Simulation summary

Compound; Space group; Method; Largest site-resolved magnetic moment [Bohr magnetons]; Magnetization [T]; Magnetic energy difference ΔE = E_other − E_FM (lowest-energy other order) [meV per magnetic atom]
Ag1 As3 Li4 Mn2; Imm2, no. 44; DFT-r2SCAN; 4.01; 0.00; -410